DFT results

When Mg1 Mn2 S2 Se4 Zn3 (space group Cm) (lattice parameters set to MgZn3Cd2S2Se4 values) is calculated with PBEsol, the electron effective mass m* is 0.11 m0.
We ran vdW-DF-C09 on tetragonal AgGaS2 and found that its electron effective mass m* is 0.14 m0.
We ran r2SCAN+D3(BJ) on Hf1 Se6 Zr2 (space group P-31c) ((0001) plane strained biaxially by +2%) and found that its electron effective mass m* is 0.61 m0.
When Na1 Nb1 S2 (space group P-6m2) ((0001) biaxial strain, ε∥ = -3%, ε⊥ = 0) is calculated with r2SCAN+D3(BJ), the electron effective mass m* is 0.49 m0.